We ran HSE06 on Rb4KZn3F12 in Im-3m and found that its calculated band-gap energy is 0.0 eV. When Sc$_5$TaRu$_6$ in Cmmm, orthorhombic is calculated with r2SCAN, the density of states at the Fermi energy including spin-orbit interaction is 0.58 per eV per atom and the cohesive energy with SOC is 5.98 eV atom⁻¹. We ran r2SCAN shifted to the HSE06 gap on RbLiCu$_2$(SO$_4$)$_2$(OH)·H$_2$O in Cm, monoclinic and found that its calculated absorption edge offset above E$_g$ is 0.07 eV, its direct absorption onset at α = 10 μm⁻¹ is 0.83 eV, its optical absorption coefficient for vertical transitions at a wavelength of 589 nm is 0.14 per μm and its limiting efficiency of a 0.5-micrometre-thick solar cell based on the direct absorption spectrum is 9.1 %. When Ca$_7$TaSi$_2$N$_9$ in P2$_1$/m, monoclinic is calculated with r2SCAN, the electron effective mass along b is 0.36 m₀, the effective electron mass at 5° to the [10$\bar{1}$] direction is 0.85 m₀ and the effective electron mass at 17° to the [101] direction is 2.6 m₀. We ran r2SCAN on PdCr$_2$S$_4$ in Fd$\bar{3}$m, cubic and found that its mean Pd Bader volume is 19.6 Å3, its mean Cr Bader volume is 9.5 Å3 and its mean S Bader volume is 21.3 Å3. We ran r2SCAN + SOC on C6H2PO2F5 in P21 and found that its magnitude of the valence-band spin splitting is 0.00 meV and its spin-orbit-induced spin splitting in the conduction band is 0.00 meV. We ran r2SCAN+rVV10 on CsRbTe$_5$ in Cm, monoclinic and found that its elastic tensor component C$_{46}$ is -5.0 GPa. When Sr4GeAs4 in P-43n is calculated with r2SCAN+rVV10, the electron DOS mass m$_{de}$ is 1.7 m₀, the electron effective density of states (Nc) at 300 K is 5.8e+19 cm^-3, the splitting between the lowest and second-lowest conduction bands is 0.00 eV, the effective mass of a hole (m*$_h$) is 0.88 m₀, the m$_h$* (DOS) is 1.7 m₀ and the hole effective density of states (Nv) at 300 K is 5.5e+19 cm^-3. When Sc3MgN in Cm is calculated with r2SCAN, the ω$_p$ is 2.03 eV, the v$_F$,rms is 2.01 ×10⁵ m/s, the ρ$_0$ × λ is 25.8 ×10⁻¹⁶ Ω m², the plasma frequency along the direction where it is lowest is 1.08 eV, the largest intraband plasma frequency is 2.55 eV and the best-axis ρλ is 17.2 ×10⁻¹⁶ Ω m². We ran r2SCAN on Ti$_6$RhPt$_5$ in C2/m, monoclinic and found that its ω$_p$ is 4.54 eV, its v$_F$,rms is 4.47 ×10⁵ m/s, its ρ$_0$ × λ is 11.5 ×10⁻¹⁶ Ω m², its plasma frequency along the direction where it is lowest is 4.34 eV, its largest intraband plasma frequency is 4.67 eV and its best-axis ρλ is 10.9 ×10⁻¹⁶ Ω m². We ran r2SCAN on NaCd2ScF8 in Cmmm and found that its minimum Sc–F interatomic distance is 2.01 Å, its minimum Na–F interatomic distance is 2.17 Å and its minimum Cd–F interatomic distance is 2.19 Å. When Sr$_2$MgSn$_6$ in P$\bar{3}$m1, trigonal is calculated with r2SCAN, the R(450 nm) is 63 %, the R(550 nm) is 63 %, the R(633 nm) is 60 % and the R(650 nm) is 61 %. We ran r2SCAN + SOC on GeOF$_2$ in Pnna, orthorhombic and found that its magnitude of the valence-band spin splitting is 0.00 meV, its linear-in-k valence-band spin-splitting parameter is 0.00 eV Å, its spin-orbit-induced spin splitting in the conduction band is 0.00 meV and its conduction-band spin-splitting coefficient α is 0.00 eV Å. We ran r2SCAN on BaRh12B6 in R-3m (remark: metallic, and in good metals electrons carry most of the heat) and found that its Pugh's ratio B/G is 2.46, its longitudinal sound velocity is 5.82 km s⁻¹, its shear-wave speed c$_s$ is 2.99 km s⁻¹, its v$_m$ is 3.34 km s⁻¹, its Debye characteristic temperature is 425 K and its theoretical minimum κ$_L$ is 1.2 W/(m K). We ran r2SCAN+rVV10 on Rb2CuBr4 in P4/mmm and found that its separation of the two highest valence bands in the VBM spin channel is 0.48 eV. When Y$_3$Zn$_9$Ga$_2$ in Immm, orthorhombic is calculated with r2SCAN, the Im ε$_{inter}$ at ħω = 0.5 eV is 84, the Im ε$_{inter}$ at ħω = 0.75 eV is 57, the Im ε$_{inter}$ at ħω = 1 eV is 42, the Im ε$_{inter}$ at ħω = 1.25 eV is 28, the Im ε$_{inter}$ at ħω = 1.5 eV is 25 and the Im ε$_{inter}$ at ħω = 2 eV is 20. When CuV$_2$F$_{12}$ in P$\bar{1}$, triclinic is calculated with r2SCAN+rVV10, the ΔE$_f$ is -2.7 eV atom⁻¹. We ran r2SCAN+U+rVV10 on Tl$_4$CoBr$_6$ in Cc, monoclinic and found that its per-atom electron population of the occupied Tl(6s) states is 1.9, its Tl 6s-band center vs. VBM (occupied states) is -3.60 eV, its per-atom electron population of the occupied Tl(6p) states is 0.8, its per-atom electron population of the occupied Co(3d) states is 7.3, its Co 3d-band center vs. VBM (occupied states) is -3.70 eV and its per-atom electron population of the occupied Br(4p) states is 5.4. When C12H10CuN4O4 in P21/c is calculated with r2SCAN+rVV10, the hole effective density of states (Nv) at 300 K is 2e+20 cm^-3, the separation of the two highest valence bands in the VBM spin channel is 0.00 eV and the energy distance to the opposite-spin VBM is 0.11 eV. We ran r2SCAN+U on Sr$_2$La$_2$Mn$_4$O$_{11}$ in I4/mmm, tetragonal and found that its minimum Mn–O interatomic distance is 1.83 Å, its minimum Sr–O interatomic distance is 2.73 Å and its minimum La–O interatomic distance is 2.74 Å. We ran r2SCAN on Sc6Ag5 in Immm and found that its unscreened free-carrier plasma energy ħω_p is 2.99 eV, its lowest principal unscreened plasma frequency is 2.17 eV, its lowest volume plasmon energy E$_p$ is 11.32 eV, its plasmonic figure of merit −ε′/ε″ at 633 nm is 0.35, its solar absorptance α$_s$ (opaque) is 42 % and its luminous transmittance of a 10 nm thick film is 47 %. When La6Ge2PSe3 in C2/m is calculated with r2SCAN+rVV10, the average interband contribution to Im(ε) in the 800–2500 nm range is 6.4. We ran r2SCAN on EuFe$_2$P$_2$ in I4/mmm, tetragonal and found that its partial DOS of Eu 5d states at E$_F$ per eV and Eu atom is 0.065, its partial DOS of Eu 4f states at E$_F$ per eV and Eu atom is 0.62, its partial DOS of Fe 3d states at E$_F$ per eV and Fe atom is 0.22 and its partial DOS of P 3p states at E$_F$ per eV and P atom is 0.045. We ran r2SCAN+U shifted to the HSE06 gap on orthorhombic TbCrO$_3$ and found that its n$_a$(589 nm) is 2.16, its refractive index along the b axis at 589 nm is 2.13 and its refractive index along the c axis at 589 nm is 2.15.